PbLu2F8 (C2/m); hybrid DFT (HSE06); calculated smallest direct gap 7.47 eV; calculated band gap including spin-orbit coupling 6.69 eV; calculated SOC-corrected minimum direct gap 6.77 eV